Compound  Case  Method  Remark  r(Ru···O) of the scissile bond in the transition structure [Å]  Imaginary frequency of the transition state (magnitude, rigid slab) [cm-1]  Bader charge on the adsorbate in the transition state (net) [e]  Change in forward activation energy on including zero-point energy [eV]
reaction Ru(acac)2(CO)2* → Ru(acac)(CO)2* + acac* on Ru(10-15) precovered with 1.2 acac per nm²  1.69 nm² cell, acac: acetylacetonate  rev-vdW-DF2  DFT didn't follow the whole path  2.15  85  -1.25  -0.01